## SnPtO4 [P2/m], Bi substituting for Sn, 1 in 4
PBEsol results
calculated E_gap (HOMO-LUMO): 0.000 eV

## orthorhombic AuCu4Pd5 [#38]
r2SCAN results
bulk elastic modulus: 173 GPa

## tetragonal AsSr2 [#139]
r2SCAN results
calculated E_gap (HOMO-LUMO): 0.000 eV

## hexagonal BaSi2 (10-11) surface [#191], t_film = 14.5 Å
PBEsol results
density of electronic states g(E) within roughly 0.2 eV on either side of the Fermi level: 0.443 states/eV per atom

## hexagonal As2IrSc6 (10-10) surface [#189], t_film = 19.0 Å
HSE12s results
density of electronic states g(E) within roughly 0.2 eV on either side of the Fermi level: 0.759 states/eV per atom

## Tl3SeF [P21/m]
r2SCAN results
unit-cell parameter a: 7.752 Å
unit-cell edge length b: 4.266 Å
c-axis lattice parameter: 8.820 Å
crystal density: 8.145 g/cm^3
average nearest-neighbor distance: 2.772 Å
cell angle beta (conventional cell): 96.28 °

## 6H-CSi [#186], F_C defect (site 1 of 3), 1 in every 24 substituted
PBE0 results
calculated E_gap (HOMO-LUMO): 0.000 eV

## tetragonal AlFeMn [#129]
vdW-DF-cx results
net magnetic moment μ: 0.59 μB per atom